Calculated properties

Formula, Space group, Method, Lowest zone-centre optic mode frequency (negative when imaginary) [1/cm]
Zr3Rh2NiGa3, P-62m, PET-OMat-S (machine-learned potential), 105.8